- SiBiTe₃, bismuth-site lead in a sheet, 1 in every 6 substituted: PET-OMat-S+D3(BJ) (machine-learned potential) substitution energy -0.04 eV